Computed values

Q: What does LAK on r2SCAN geometries give for a Ga atom (bonded to 5 O at 1.89 to 2.08 Å) in Ga2O3 in the amorphous state (pristine, quenched model 5) (remark: such values missed their lab check; a learned potential made the glass)?
A: The quadrupole coupling C_Q of ⁷¹Ga is -16.8 MHz.

Q: What does LAK on r2SCAN geometries give for a Ga atom (bonded to 4 O; 3.50 Å from the defect) at interstitial H (charge +1; as a hydroxyl; nearest metals Ga at 2.4 Å, Ga at 2.5 Å, Zn at 2.5 Å, Ga at 2.6 Å and Ga at 3.4 Å) in amorphous Ga-Zn mixed oxide with a molar Ga-to-Zn ratio of 2:1 (remark: such values missed their lab check; a learned potential made the glass; includes a lasting rearrangement of the glass)?
A: The quadrupole coupling C_Q of ⁷¹Ga is -6.8 MHz.

Q: What does HSE06 on r2SCAN geometries give for a Ga atom (bonded to 5 O; 3.89 Å from the defect) at an O vacancy with one H 3.0 Å away (charge -1; as H on metal; the missing O was bonded to 2 Ga and 1 Zn; the metals nearest to the vacant site are Zn at 1.8 Å, In at 2.0 Å, In at 2.5 Å, Ga at 3.3 Å and Ga at 3.5 Å) in amorphous 2:3:1 indium-gallium-zinc oxide (remark: such values missed their lab check; a learned potential made the glass; metals trap two of the electrons, and in HSE06 such forms are almost never as stable as charge +1; includes a lasting rearrangement of the glass)?
A: The quadrupole coupling C_Q of ⁷¹Ga is -12.2 MHz.

Q: What does LAK on r2SCAN geometries give for a Ga atom (bonded to 4 O; to 5 O without the defect; 2.22 Å from the defect) at an O vacancy holding one H (charge +1; as H on metal; the missing O was bonded to 1 In and 3 Ga; nearest metals Ga at 1.9 Å, Ga at 1.9 Å, Ga at 2.2 Å, In at 2.3 Å and Ga at 3.4 Å) in amorphous In-Ga mixed oxide with a molar In-to-Ga ratio of 1:2 (remark: such values missed their lab check; a learned potential made the glass; the sign means little, as η is near 1)?
A: The quadrupole coupling C_Q of ⁷¹Ga is -20.0 MHz.

Task: estimate the LAK on r2SCAN geometries result for a Ga atom (bonded to 4 O; to 5 O without the defect; 2.13 Å from the defect) at an O vacancy with one H 2.4 Å away (charge -1; as H on metal; the missing O was bonded to 2 Ga and 1 Zn; the metals nearest to the vacant site are Ga at 1.5 Å, Zn at 1.7 Å, Ga at 2.1 Å, Ga at 2.6 Å and Ga at 2.9 Å) in amorphous Ga-Zn mixed oxide with a molar Ga-to-Zn ratio of 5:1 (remark: such values missed their lab check; a learned potential made the glass; metals trap two of the electrons).
Answer: quadrupole coupling C_Q of ⁷¹Ga -24.8 MHz

Task: estimate the DFT-r2SCAN result for a Ga atom (bonded to 4 O; 2.92 Å from the defect) at interstitial H (charge -1; as H on metal; nearest metals Zn at 1.6 Å, Zn at 1.7 Å, Zn at 2.3 Å, Zn at 2.5 Å and Ga at 2.9 Å) in amorphous Ga-Zn mixed oxide with a molar Ga-to-Zn ratio of 1:2 (remark: such values missed their lab check; a learned potential made the glass; usually not the lowest form at this charge).
Answer: quadrupole coupling C_Q of ⁷¹Ga 15.5 MHz and field-gradient asymmetry η 0.82

Q: What does r2SCAN with semicore states give for a Ga atom (bonded to 4 O at 1.83 to 1.87 Å) (the highest in coupling of 3 such) in amorphous 1:4:1 indium-gallium-zinc oxide (pristine, quenched model 6) (remark: such values missed their lab check; a learned potential made the glass; the sign means little, as η is near 1)?
A: The quadrupole coupling C_Q of ⁷¹Ga is 9.8 MHz.

Q: What does HSE06 on r2SCAN geometries give for a Ga atom (with a share of the trapped electrons; neighbours O at 1.87, 1.94 and 1.99 Å; nearest metal Ga at 2.57 Å; 1.54 Å from the defect) at an O vacancy (charge 0; the missing O was bonded to 1 In and 2 Ga; nearest metals Ga at 1.4 Å, Ga at 1.5 Å, In at 3.3 Å, In at 3.4 Å and Ga at 3.5 Å) in amorphous 1:2:1 indium-gallium-zinc oxide (remark: such values missed their lab check; a learned potential made the glass; includes a lasting rearrangement of the glass)?
A: The quadrupole coupling C_Q of ⁷¹Ga is -25.2 MHz and the field-gradient asymmetry η is 0.43.

Q: What does LAK on r2SCAN geometries give for a Ga atom (bonded to 4 O; 3.99 Å from the defect) at interstitial H (charge +1; as a hydroxyl; nearest metals Ga at 2.4 Å, Zn at 2.6 Å, Zn at 2.6 Å, Ga at 2.6 Å and Zn at 2.7 Å) in amorphous Ga-Zn oxide (Ga:Zn = 1:1) (remark: such values missed their lab check; a learned potential made the glass)?
A: The quadrupole coupling C_Q of ⁷¹Ga is 22.6 MHz.

Task: estimate the LAK on r2SCAN geometries result for a Ga atom (bonded to 3 O and 1 H; to 4 O without the defect; 1.79 Å from the defect) at an O vacancy holding one H (charge +1; as H on metal; the missing O was bonded to 2 In and 2 Ga; nearest metals Ga at 1.8 Å, Ga at 2.1 Å, In at 2.5 Å, In at 2.6 Å and In at 3.6 Å) in amorphous 3:2:1 indium-gallium-zinc oxide (remark: such values missed their lab check; a learned potential made the glass).
Answer: quadrupole coupling C_Q of ⁷¹Ga -36.2 MHz

Task: estimate the r2SCAN with semicore states result for a Ga atom (bonded to 4 O at 1.85 to 1.90 Å) in amorphous In-Ga-Zn oxide (In:Ga:Zn = 1:3:6) (defect-free, quenched sample 8) (remark: such values missed their lab check; a learned potential made the glass).
Answer: quadrupole coupling C_Q of ⁷¹Ga -19.1 MHz

Q: What does DFT-r2SCAN give for a Ga atom (bonded to 4 O; 3.93 Å from the defect) at interstitial H (charge -1; as H on metal; nearest metals Zn at 1.7 Å, In at 1.9 Å, Zn at 2.5 Å, Ga at 2.9 Å and In at 3.2 Å) in amorphous 5:1:3 indium-gallium-zinc oxide (remark: such values missed their lab check; a learned potential made the glass; usually not the lowest form at this charge)?
A: The quadrupole coupling C_Q of ⁷¹Ga is 20.7 MHz and the field-gradient asymmetry η is 0.81.

Task: estimate the DFT-r2SCAN result for a Ga atom (with a share of the trapped electrons; neighbours O at 1.88, 1.91 and 2.06 Å; nearest metal In at 2.65 Å; 1.59 Å from the defect) at an O vacancy with one H 2.9 Å away (charge -1; as H on metal; the missing O was bonded to 2 In, 1 Ga and 1 Zn; the metals nearest to the vacant site are Ga at 1.6 Å, In at 1.9 Å, Zn at 2.3 Å, In at 2.3 Å and Zn at 3.0 Å) in amorphous In-Ga-Zn oxide (In:Ga:Zn = 2:1:1) (remark: such values missed their lab check; a learned potential made the glass; it may ionize in a larger cell; metals trap two of the electrons, and in HSE06 such forms are almost never as stable as charge +1; the sign means little, as η is near 1).
Answer: quadrupole coupling C_Q of ⁷¹Ga 16.7 MHz and field-gradient asymmetry η 0.92

Task: estimate the HSE06 on r2SCAN geometries result for a Ga atom (bonded to 4 O; to 5 O without the defect; 2.32 Å from the defect) at an O vacancy (charge 0; the missing O was bonded to 1 In, 1 Ga and 2 Zn; nearest metals Zn at 1.6 Å, Zn at 1.6 Å, In at 2.0 Å, Ga at 2.3 Å and Zn at 3.3 Å) in amorphous 2:1:3 indium-gallium-zinc oxide (remark: such values missed their lab check; a learned potential made the glass).
Answer: quadrupole coupling C_Q of ⁷¹Ga -24.4 MHz

Q: What does DFT-r2SCAN give for a Ga atom (bonded to 4 O; 3.15 Å from the defect) at an O vacancy holding one H (charge -1; as H on metal; the missing O was bonded to 1 In and 2 Ga; nearest metals In at 1.5 Å, Ga at 2.1 Å, Ga at 2.1 Å, In at 3.2 Å and Ga at 3.4 Å) in amorphous In-Ga oxide (In:Ga = 2:1) (remark: such values missed their lab check; a learned potential made the glass; the structure isn't a minimum in HSE06; it may ionize in a larger cell; metals trap two of the electrons, and in HSE06 such forms are almost never as stable as charge +1)?
A: The quadrupole coupling C_Q of ⁷¹Ga is 21.3 MHz and the field-gradient asymmetry η is 0.74.

Q: What does LAK on r2SCAN geometries give for a Ga atom (bonded to 4 O at 1.79 to 1.88 Å) in amorphous In-Ga mixed oxide with a molar In-to-Ga ratio of 1:5 (pristine, quenched model 3) (remark: such values missed their lab check; a learned potential made the glass)?
A: The quadrupole coupling C_Q of ⁷¹Ga is -13.1 MHz.

Task: estimate the r2SCAN with semicore states result for a Ga atom (bonded to 4 O at 1.79 to 1.96 Å) in amorphous 4:1:1 indium-gallium-zinc oxide (pristine, quenched model 7) (remark: such values missed their lab check; a learned potential made the glass).
Answer: quadrupole coupling C_Q of ⁷¹Ga -35.8 MHz

Task: estimate the LAK on r2SCAN geometries result for a Ga atom (neighbours O at 1.86, 1.86, 1.86 and 1.97 Å; nearest metal Ga at 2.83 Å; 3.33 Å from the defect) at an O vacancy (charge +2; the missing O was bonded to 1 Ga and 3 Zn; nearest metals Zn at 1.7 Å, Zn at 2.4 Å, Ga at 2.4 Å, Zn at 3.0 Å and Ga at 3.3 Å) in amorphous In-Ga-Zn oxide (In:Ga:Zn = 1:1:2) (remark: such values missed their lab check; a learned potential made the glass; includes a lasting rearrangement of the glass).
Answer: quadrupole coupling C_Q of ⁷¹Ga 37.6 MHz and field-gradient asymmetry η 0.40

Q: What does HSE06 on r2SCAN geometries give for a Ga atom (bonded to 4 O; 3.77 Å from the defect) at interstitial H (charge +1; as a hydroxyl; nearest metals Zn at 2.6 Å, In at 2.6 Å, In at 2.7 Å, Zn at 2.9 Å and Ga at 3.2 Å) in a-InGaZnO4 model prepared by cooling at 270 K/ps (remark: such values missed their lab check; a learned potential made the glass; includes a lasting rearrangement of the glass)?
A: The quadrupole coupling C_Q of ⁷¹Ga is -13.4 MHz.

Task: estimate the HSE06 on r2SCAN geometries result for a Ga atom (bonded to 4 O; 3.62 Å from the defect) at an O vacancy holding one H (charge +1; as H on metal; the missing O was bonded to 1 In and 2 Ga; nearest metals Ga at 1.6 Å, In at 2.2 Å, Ga at 2.8 Å, In at 3.4 Å and Ga at 3.6 Å) in amorphous In-Ga mixed oxide with a molar In-to-Ga ratio of 1:1 (remark: such values missed their lab check; a learned potential made the glass; includes a lasting rearrangement of the glass).
Answer: quadrupole coupling C_Q of ⁷¹Ga -19.6 MHz

Task: estimate the r2SCAN with semicore states result for a Ga atom (bonded to 5 O at 1.86 to 2.05 Å) in amorphous 3:1:1 indium-gallium-zinc oxide (pristine, quenched model 5) (remark: such values missed their lab check; a learned potential made the glass).
Answer: quadrupole coupling C_Q of ⁷¹Ga -6.7 MHz